According to r2SCAN+U, orthorhombic LaVO3 (remark: without LO-TO splitting) has a highest optical phonon frequency at Γ of 676 cm⁻¹. According to r²SCAN, trigonal ScZrTa2N4 (space group P-3m1) has a ρ_calc of 10.46 g/cc, an E_hull (compound itself excluded from the hull) of 82 meV/atom and a density of states at the Fermi level of 0.37 per eV per atom. According to HSE, tetragonal TiWRu4ZnSn (space group P4/mmm) has a total magnetic moment per atom of 0.00 μB per atom. According to r²SCAN, V3Cr3GaGe (space group Ia-3) has a total magnetic moment per atom of 0.27 μB per atom. At the r²SCAN level, Zn3Al (space group R-3m) shows a formation energy from the elements of 0.02 eV/atom. According to r2SCAN0, trigonal K2PbF6 (space group P-3m1) has a calculated electronic band gap of 7.04 eV. According to HSE, rhombohedral RbRhS2 (space group R-3m) has a calculated minimum direct band gap of 2.38 eV. According to isotropic Eliashberg theory in PBEsol, trigonal LiSc2O3 (space group P-3m1) has an isotropic Eliashberg Tc of 14.4 K. According to r²SCAN, Zr3Os4Al (space group R-3m) has a volume of 16.6 A^3/atom. According to AMSET without the carriers' screening of phonons (r2SCAN's bands fitted to HSE06's, with spin-orbit coupling), orthorhombic BiInSe (space group Pnma) (temperature: 600, bands: hse06, carriers: electrons, doping: 19) has a Seebeck coefficient calculated with AMSET at 600 K and an electron concentration of 10¹⁹ cm⁻³ of -201 μV K⁻¹, an n-type PF_max at 600 K calculated with AMSET of 13.2 μW/(cm K²), a maximum n-type power factor along the best axis at 600 K (AMSET) of 19.6 μW/(cm K²), an AMSET n-type PF_best/PF_worst at 600 K and the optimal doping for the best axis of 2.0 and a maximum n-type thermoelectric figure of merit at 600 K for an assumed κL of 0.58. According to r²SCAN, cubic Li2CuSi (space group F-43m) has a bulk elastic modulus of 74 GPa. At the r2SCAN+rVV10 level, rhombohedral BiScTe3 (space group R3m) shows a total magnetic moment per atom of 0.00 μB per atom.